Computed values

| crystal | space group | system | functional | transverse wave speed cT in a polycrystalline solid [km/s] | Debye temperature from elastic wave velocities [K] |
|---|---|---|---|---|---|
| chalcopyrite Ga0.5Al0.5P | - | - | DFT (PBEsol) | 3.890 | 471.9 |
| Mg8PbGe3 | Pm-3m | - | PET-OMAD-S (machine-learned potential) | 2.914 | 339.1 |
| InAlP2 | P3m1 | - | DFT (PBEsol) | 3.159 | 370.0 |
| Sr3CaTe4 | Pm-3m | - | DFT (PBEsol) | 2.161 | 218.4 |
| NaMg2 | Cmcm | - | PET-OMAD-S (machine-learned potential) | 2.607 | 294.8 |
| RbYS2 | R-3m | -1% biaxial strain in the (0001) plane | DFT (PBEsol) | 2.786 | 310.8 |
| YIn2Cu3O6 | C2/m | - | DFT (PBEsol) | 2.374 | 329.8 |
| Al6PN5 | P31m | - | DFT (PBEsol) | 5.570 | 811.8 |